Q: What does r2SCAN+rVV10 give for monoclinic CuC<sub>2</sub>N<sub>2</sub>H<sub>10</sub>Cl<sub>4</sub> (space group P2<sub>1</sub>/c, #14)?
A: The ρ<sub>calc</sub> is 2.15 g/cm^3, the formation energy with respect to competing phases is 54 meV atom⁻¹ and the cohesive energy is 3.59 eV per atom.

Q: What does r2SCAN meta-GGA give for tetragonal LaThH<sub>4</sub> (space group P4/mmm, #123)?
A: The ρ<sub>calc</sub> is 7.24 g/cm^3, the formation energy with respect to competing phases is -5 meV atom⁻¹, the cohesive energy is 3.87 eV per atom and the DOS at the Fermi level is 0.24 per eV per atom.

Task: estimate the r2SCAN meta-GGA result for orthorhombic Ba<sub>3</sub>Sr<sub>4</sub>O<sub>7</sub> (space group Immm, #71).
Answer: ρ<sub>calc</sub> 5.46 g/cm^3, formation energy with respect to competing phases 36 meV atom⁻¹ and cohesive energy 5.22 eV per atom

Task: estimate the r2SCAN+rVV10 result for rhombohedral Ti<sub>5</sub>Ni<sub>3</sub> (space group R-3m, #166).
Answer: ρ<sub>calc</sub> 6.03 g/cm^3, formation energy with respect to competing phases 31 meV atom⁻¹, cohesive energy 5.19 eV per atom and DOS at the Fermi level 1.06 per eV per atom

Q: What does r2SCAN meta-GGA give for NbB (space group Fmmm) (no spin)?
A: The ρ<sub>calc</sub> is 7.32 g/cm^3, the cohesive energy is 6.99 eV per atom and the DOS at the Fermi level is 0.288 per eV per atom.
As measured, NbB (orthorhombic, Cmcm) has a density of 7.6 g/cm³ (calculated from the unit cell).

Q: What does r2SCAN+rVV10 give for orthorhombic RaBiO<sub>2</sub>Cl (space group Cmcm, #63)?
A: The ρ<sub>calc</sub> is 7.33 g/cm^3, the formation energy with respect to competing phases is -62 meV atom⁻¹ and the cohesive energy is 4.49 eV per atom.

Q: What does r2SCAN+rVV10 give for VNiAs (space group Pnma)?
A: The ρ<sub>calc</sub> is 7.81 g/cm^3, the formation energy with respect to competing phases is -31 meV atom⁻¹, the cohesive energy is 4.82 eV per atom and the DOS at the Fermi level is 0.42 per eV per atom.

Task: estimate the r2SCAN meta-GGA result for hexagonal TiCrC<sub>2</sub> (space group P6<sub>3</sub>/mmc, #194).
Answer: ρ<sub>calc</sub> 5.65 g/cm^3, formation energy with respect to competing phases 60 meV atom⁻¹, cohesive energy 6.28 eV per atom and DOS at the Fermi level 0.08 per eV per atom

Task: estimate the r2SCAN+rVV10 result for Sr3Pd4As4 (space group Pmmm).
Answer: ρ<sub>calc</sub> 6.99 g/cm^3, formation energy with respect to competing phases -2 meV atom⁻¹, cohesive energy 4.25 eV per atom and DOS at the Fermi level 0.30 per eV per atom

Task: estimate the r2SCAN meta-GGA result for monoclinic sodium yttrium bromide (space group P2<sub>1</sub>/c, #14).
Answer: ρ<sub>calc</sub> 3.58 g/cm^3, formation energy with respect to competing phases 11 meV atom⁻¹ and cohesive energy 3.47 eV per atom

Task: estimate the r2SCAN meta-GGA result for rhombohedral Ba<sub>3</sub>Ni<sub>7</sub>B<sub>2</sub> (space group R-3m, #166).
Answer: ρ<sub>calc</sub> 7.48 g/cm^3, formation energy with respect to competing phases 144 meV atom⁻¹, cohesive energy 4.29 eV per atom and DOS at the Fermi level 0.39 per eV per atom

Q: What does r2SCAN meta-GGA give for Ruddlesden–Popper Sr3Ti2O7 (space group I4/mmm)?
A: The ρ<sub>calc</sub> is 5.05 g/cm^3, the formation energy with respect to competing phases is -2 meV atom⁻¹ and the cohesive energy is 6.28 eV per atom.

Q: What does r2SCAN meta-GGA give for hexagonal ZrTa<sub>2</sub>B<sub>6</sub> (space group P6/mmm, #191)?
A: The ρ<sub>calc</sub> is 10.09 g/cm^3, the formation energy with respect to competing phases is 30 meV atom⁻¹, the cohesive energy is 7.35 eV per atom and the DOS at the Fermi level is 0.21 per eV per atom.

Task: estimate the r2SCAN meta-GGA result for monoclinic ordered Sr<sub>0.5</sub>Ca<sub>0.5</sub>O<sub>2</sub> (space group C2/m, #12).
Answer: ρ<sub>calc</sub> 4.10 g/cm^3, formation energy with respect to competing phases 48 meV atom⁻¹ and cohesive energy 4.60 eV per atom

Task: estimate the r2SCAN+U+rVV10 result for triclinic Cu<sub>3</sub>MgV<sub>4</sub>O<sub>14</sub> (space group P1, #1).
Answer: ρ<sub>calc</sub> 3.70 g/cm^3 and formation energy with respect to competing phases 18 meV atom⁻¹

Q: What does r2SCAN meta-GGA give for orthorhombic Pd<sub>3</sub>S (space group Cmcm, #63)?
A: The ρ<sub>calc</sub> is 9.24 g/cm^3, the formation energy with respect to competing phases is -5 meV atom⁻¹, the cohesive energy is 4.08 eV per atom and the DOS at the Fermi level is 0.25 per eV per atom.
Measurements on Pd3S (Ama2) find a density of 9.57 g/cm³ (single crystal, calculated from measured cell, X-ray).

Task: estimate the r2SCAN meta-GGA result for langasite-type barium niobium gallium silicate.
Answer: ρ<sub>calc</sub> 5.03 g/cm^3, formation energy with respect to competing phases -14 meV atom⁻¹ and cohesive energy 5.93 eV per atom

Q: What does r2SCAN meta-GGA give for AgCuZnGeTe4 (space group I-4)?
A: The ρ<sub>calc</sub> is 5.90 g/cm^3, the formation energy with respect to competing phases is 24 meV atom⁻¹ and the cohesive energy is 2.86 eV per atom.

Q: What does r2SCAN meta-GGA give for Mn3Ga (space group Fm-3m)?
A: The ρ<sub>calc</sub> is 6.67 g/cm^3, the formation energy with respect to competing phases is 15 meV atom⁻¹, the cohesive energy is 3.29 eV per atom and the DOS at the Fermi level is 0.58 per eV per atom.
Measurements on Mn3Ga (tetragonal, I4/mmm) find a density of 7184 kg/m³, or 7.184 g/cm³ (300 K, from X-ray cell).

Task: estimate the r2SCAN meta-GGA result for CaNi2P4 (space group Fddd).
Answer: ρ<sub>calc</sub> 4.14 g/cm^3, formation energy with respect to competing phases 29 meV atom⁻¹, cohesive energy 4.26 eV per atom and DOS at the Fermi level 0.34 per eV per atom

Q: What does r2SCAN meta-GGA give for A-site-ordered perovskite LaCu<sub>3</sub>Fe<sub>4</sub>O<sub>12</sub>?
A: The ρ<sub>calc</sub> is 6.25 g/cm^3, the formation energy with respect to competing phases is -4 meV atom⁻¹, the cohesive energy is 5.00 eV per atom and the DOS at the Fermi level is 0.16 per eV per atom.

Q: What does r2SCAN meta-GGA give for δ3-molybdenum mononitride?
A: The ρ<sub>calc</sub> is 9.09 g/cm^3, the cohesive energy is 5.72 eV per atom and the DOS at the Fermi level is 0.34 per eV per atom.
As measured, MoN (hexagonal) has a density of 9.2 g/cm³ (298 K).

Q: What does r2SCAN+rVV10 give for Al2SiTe (space group P-4m2)?
A: The ρ<sub>calc</sub> is 3.32 g/cm^3, the formation energy with respect to competing phases is 49 meV atom⁻¹ and the cohesive energy is 3.87 eV per atom.

Q: What does r2SCAN+rVV10 give for KAg4F5 (space group I4/m)?
A: The ρ<sub>calc</sub> is 6.26 g/cm^3, the formation energy with respect to competing phases is 47 meV atom⁻¹ and the cohesive energy is 3.30 eV per atom.

Q: What does r2SCAN+U give for Ca2VO3 (space group Immm)?
A: The ρ<sub>calc</sub> is 3.82 g/cm^3 and the formation energy with respect to competing phases is 126 meV atom⁻¹.

Q: What does r2SCAN meta-GGA give for BaTe3 (space group P-421m)?
A: The ρ<sub>calc</sub> is 5.96 g/cm^3, the formation energy with respect to competing phases is 6 meV atom⁻¹ and the cohesive energy is 3.28 eV per atom.

Task: estimate the r2SCAN+U result for orthorhombic Ba<sub>2</sub>CeMnO<sub>5</sub> (space group Pnma, #62).
Answer: ρ<sub>calc</sub> 5.87 g/cm^3 and formation energy with respect to competing phases 10 meV atom⁻¹

Task: estimate the r2SCAN+rVV10 result for rhombohedral Bi<sub>2</sub>GeTe<sub>4</sub> (space group R-3m, #166).
Answer: ρ<sub>calc</sub> 7.31 g/cm^3, formation energy with respect to competing phases 22 meV atom⁻¹ and cohesive energy 2.93 eV per atom
As measured, Bi2GeTe4 (R-3m) has a density of 7.54 g/cm³ (hexagonal, experimental density).

Q: What does r2SCAN meta-GGA give for orthorhombic YAlSi (space group Cmcm, #63)?
A: The ρ<sub>calc</sub> is 4.07 g/cm^3, the formation energy with respect to competing phases is -10 meV atom⁻¹, the cohesive energy is 4.79 eV per atom and the DOS at the Fermi level is 0.28 per eV per atom.

Q: What does r2SCAN meta-GGA give for MnFe3Co4 (space group Im-3m)?
A: The ρ<sub>calc</sub> is 8.27 g/cm^3, the formation energy with respect to competing phases is -2 meV atom⁻¹, the cohesive energy is 4.75 eV per atom and the DOS at the Fermi level is 0.17 per eV per atom.

Task: estimate the r2SCAN+rVV10 result for 2H-NbSe2 (space group P63/mmc).
Answer: ρ<sub>calc</sub> 6.14 g/cm^3, formation energy with respect to competing phases -46 meV atom⁻¹, cohesive energy 5.07 eV per atom and DOS at the Fermi level 0.28 per eV per atom
In the lab, NbSe2 (P63/mmc) shows a density of 6.3 g/cm³.

Q: What does r2SCAN meta-GGA give for orthorhombic TaWSi (space group Pnma, #62)?
A: The ρ<sub>calc</sub> is 14.13 g/cm^3, the formation energy with respect to competing phases is 62 meV atom⁻¹, the cohesive energy is 7.25 eV per atom and the DOS at the Fermi level is 0.53 per eV per atom.